{"formula": "F₁₂HgRb₂Zn₃", "sg": "P2₁/m", "xc": "r²SCAN", "volume [Å³ per atom]": 15.0}
{"formula": "ScMg5Rh6", "sg": "Cmmm", "xc": "r²SCAN", "elastic constant (C44) [GPa]": 73.8, "elastic constant (C55) [GPa]": 73.7, "elastic constant (C66) [GPa]": 55.7}
{"formula": "Ge₂ScTa₂Y", "sg": "P4mm", "xc": "r²SCAN", "nearest neighbours (Ta–Ge) [Å]": 2.76, "nearest neighbours (Sc–Ge) [Å]": 2.88, "nearest neighbours (Y–Ge) [Å]": 2.93}
{"formula": "Te₂V", "sg": "C2/m", "xc": "r2SCAN+rVV10", "remark": "metallic, and in good metals electrons carry most of the heat", "bulk over shear modulus": 1.81, "longitudinal sound speed [km/s]": 3.13, "transverse sound speed [km/s]": 1.77, "mean sound speed [km/s]": 1.97, "Debye temperature [K]": 198, "minimum lattice thermal conductivity [W/(m K)]": 0.42}
{"formula": "Bi₃LaZr", "sg": "Pbcm", "xc": "r2SCAN+rVV10", "states at Fermi level with spin-orbit coupling [per eV per atom]": 0.44}
{"formula": "O₆Pb₂TiZr", "sg": "Pm", "xc": "r²SCAN", "hole mass (along b) [m_e]": 0.40, "hole mass (along c) [m_e]": 0.68, "hole mass (normal to the bc plane) [m_e]": 1.1}
{"formula": "AgAs₃Cu₄O₁₂", "sg": "C2/c", "xc": "r²SCAN", "shear modulus [GPa]": 36.6, "Young's modulus [GPa]": 96.8, "Poisson ratio": 0.32, "density [g/cm³]": 5.33, "hydrostatic bulk modulus [GPa]": 74.1, "universal anisotropy index": 2.3}
{"formula": "HfO₆ScV₂", "sg": "P1", "xc": "r2SCAN+U", "electrons per atom (filled shells, O 2p)": 5.0, "band centre from the valence band top (filled shells, O 2p) [eV]": -4.96}